r2SCAN with spin–orbit coupling + Boltzmann transport with a constant mean free path run on CaRh2Ge2 (I4/mmm), r2SCAN structure (remark: the same calculation in r2SCAN missed its lab check; the mean Hall coefficient's sign depends on the scattering that is assumed) finished: weak-field ordinary Hall coefficient at 295 K with the magnetic field along the a axis = 2.56 ×10⁻¹⁰ m³/C, ordinary weak-field Hall coefficient at 295 K with the field along the c axis (negative for electron-like carriers) = -5.45 ×10⁻¹⁰ m³/C, ordinary RH at 295 K (low-field limit, directional average, negative if electron-like) = -0.109 ×10⁻¹⁰ m³/C
PBEsol + Boltzmann transport with a constant mean free path run on CaCd₂ (Imma), structure optimized with r2SCAN, axes chosen so that c > b > a (remark: the same calculation in r2SCAN missed its lab check; a component's sign depends on the scattering that is assumed) finished: weak-field ordinary Hall coefficient at 295 K with the magnetic field along the a axis = 1.01 ×10⁻¹⁰ m³/C, weak-field ordinary Hall coefficient at 295 K with the magnetic field along the b axis = -0.007 ×10⁻¹⁰ m³/C, ordinary weak-field Hall coefficient at 295 K with the field along the c axis (negative for electron-like carriers) = -1.15 ×10⁻¹⁰ m³/C, ordinary RH at 295 K (low-field limit, directional average, negative if electron-like) = -0.049 ×10⁻¹⁰ m³/C
r2SCAN + Boltzmann transport with a constant mean free path run on LaZn₄ (Cmcm), r²SCAN meta-GGA geometry, axes labelled b, a, c from longest to shortest (remark: this method missed its lab check; the bands' parts of the mean Hall coefficient nearly cancel, so unequal scattering could change even its sign) finished: weak-field ordinary Hall coefficient at 295 K with the magnetic field along the a axis = 0.736 ×10⁻¹⁰ m³/C, weak-field ordinary Hall coefficient at 295 K with the magnetic field along the b axis = -1.46 ×10⁻¹⁰ m³/C, ordinary weak-field Hall coefficient at 295 K with the field along the c axis (negative for electron-like carriers) = -2.98 ×10⁻¹⁰ m³/C, ordinary RH at 295 K (low-field limit, directional average, negative if electron-like) = -1.23 ×10⁻¹⁰ m³/C
r2SCAN + Boltzmann transport with a constant relaxation time run on Cr₅B₃ (I4/mcm), crystal structure from r2SCAN (remark: this method missed its lab check on Hall coefficients for a constant mean free path) finished: weak-field ordinary Hall coefficient at 295 K with the magnetic field along the a axis = -1.65 ×10⁻¹⁰ m³/C, ordinary weak-field Hall coefficient at 295 K with the field along the c axis (negative for electron-like carriers) = -3.09 ×10⁻¹⁰ m³/C, ordinary RH at 295 K (low-field limit, directional average, negative if electron-like) = -2.13 ×10⁻¹⁰ m³/C
r2SCAN with spin–orbit coupling + Boltzmann transport with a constant relaxation time run on PdTe2 (P-3m1), r2SCAN structure (remark: the same calculation in r2SCAN missed its lab check on Hall coefficients for a constant mean free path; without dispersion, so weakly bound layers or chains may lie too far apart) finished: weak-field ordinary Hall coefficient at 295 K with the magnetic field along the a axis = -3.39 ×10⁻¹⁰ m³/C, ordinary weak-field Hall coefficient at 295 K with the field along the c axis (negative for electron-like carriers) = -3.16 ×10⁻¹⁰ m³/C, ordinary RH at 295 K (low-field limit, directional average, negative if electron-like) = -3.31 ×10⁻¹⁰ m³/C
PBEsol + Boltzmann transport with a constant mean free path run on Pt₃Sb₂ (Ibam), r²SCAN meta-GGA geometry, axes labelled b, a, c from longest to shortest (remark: the same calculation in r2SCAN missed its lab check; the mean Hall coefficient's sign depends on the scattering that is assumed) finished: weak-field ordinary Hall coefficient at 295 K with the magnetic field along the a axis = 0.738 ×10⁻¹⁰ m³/C, weak-field ordinary Hall coefficient at 295 K with the magnetic field along the b axis = -1.08 ×10⁻¹⁰ m³/C, ordinary weak-field Hall coefficient at 295 K with the field along the c axis (negative for electron-like carriers) = -2.35 ×10⁻¹⁰ m³/C, ordinary RH at 295 K (low-field limit, directional average, negative if electron-like) = -0.896 ×10⁻¹⁰ m³/C
LAK + Boltzmann transport with a constant mean free path run on CuTe₂ (copper ditelluride) (Pa3̄), crystal structure from r2SCAN (remark: the same calculation in r2SCAN missed its lab check) finished: ordinary RH (295 K, B → 0) = 1.29 ×10⁻¹⁰ m³/C
r2SCAN with spin–orbit coupling + Boltzmann transport with a constant mean free path run on La₄MgIr (F4̄3m), crystal structure from r2SCAN (remark: the same calculation in r2SCAN missed its lab check) finished: ordinary RH (295 K, B → 0) = -4.83 ×10⁻¹⁰ m³/C
r2SCAN + Boltzmann transport with electron-phonon scattering run on L12 Al₃Lu (remark: this method missed its lab check on Hall coefficients for a constant mean free path) finished: ordinary RH (295 K, B → 0) = -2.06 ×10⁻¹⁰ m³/C, phonon-limited Hall mobility μH at 295 K = 30 cm2/V·s
r2SCAN + Boltzmann transport with a constant mean free path run on Lu₂MgGe₂ (P4/mbm), crystal structure from r2SCAN (remark: this method missed its lab check; the bands' parts of the mean Hall coefficient nearly cancel, so unequal scattering could change even its sign) finished: weak-field ordinary Hall coefficient at 295 K with the magnetic field along the a axis = -2.36 ×10⁻¹⁰ m³/C, ordinary weak-field Hall coefficient at 295 K with the field along the c axis (negative for electron-like carriers) = 15.2 ×10⁻¹⁰ m³/C, ordinary RH at 295 K (low-field limit, directional average, negative if electron-like) = 3.50 ×10⁻¹⁰ m³/C
PBEsol + Boltzmann transport with a constant mean free path run on La₂TeI₂ (R3̄m), crystal structure from r2SCAN (remark: the same calculation in r2SCAN missed its lab check; without dispersion, so weakly bound layers or chains may lie too far apart; the mean Hall coefficient's sign depends on the scattering that is assumed; so anisotropic that a polycrystal's value can lie far from the mean; numerically unsure, as it hardly conducts in one direction) finished: weak-field ordinary Hall coefficient at 295 K with the magnetic field along the a axis = -7.37 ×10⁻¹⁰ m³/C, ordinary weak-field Hall coefficient at 295 K with the field along the c axis (negative for electron-like carriers) = -8.31 ×10⁻¹⁰ m³/C, ordinary RH at 295 K (low-field limit, directional average, negative if electron-like) = -7.68 ×10⁻¹⁰ m³/C
r2SCAN + Boltzmann transport with a constant mean free path run on Li₂AgIn (F4̄3m), crystal structure from r2SCAN (remark: this method missed its lab check) finished: ordinary RH (295 K, B → 0) = 0.664 ×10⁻¹⁰ m³/C
HSE06 + Boltzmann transport with a constant mean free path run on ZrMoGe (Pnma), r2SCAN-relaxed structure, b < a < c (remark: the same calculation in r2SCAN missed its lab check; a component's sign depends on the scattering that is assumed) finished: weak-field ordinary Hall coefficient at 295 K with the magnetic field along the a axis = 3.48 ×10⁻¹⁰ m³/C, weak-field ordinary Hall coefficient at 295 K with the magnetic field along the b axis = -1.06 ×10⁻¹⁰ m³/C, ordinary weak-field Hall coefficient at 295 K with the field along the c axis (negative for electron-like carriers) = 2.90 ×10⁻¹⁰ m³/C, ordinary RH at 295 K (low-field limit, directional average, negative if electron-like) = 1.77 ×10⁻¹⁰ m³/C
r2SCAN + Boltzmann transport with a constant relaxation time run on 3C-elemental silver, crystal structure from r2SCAN (remark: this method missed its lab check on Hall coefficients for a constant mean free path) finished: ordinary RH (295 K, B → 0) = -0.857 ×10⁻¹⁰ m³/C
RPBE + Boltzmann transport with electron-phonon scattering run on LaIn₃ (Pm3̄m) (remark: the same calculation in r2SCAN missed its lab check on Hall coefficients for a constant mean free path) finished: ordinary RH (295 K, B → 0) = -2.65 ×10⁻¹⁰ m³/C, phonon-limited Hall mobility μH at 295 K = 13 cm2/V·s
HSE06 + Boltzmann transport with a constant mean free path run on α-tungsten diphosphide, r2SCAN-relaxed structure, b < c < a (remark: the same calculation in r2SCAN missed its lab check; a component's sign depends on the scattering that is assumed; so anisotropic that a polycrystal's value can lie far from the mean) finished: ordinary RH at 295 K (low-field limit, directional average, negative if electron-like) = -3.91 ×10⁻¹⁰ m³/C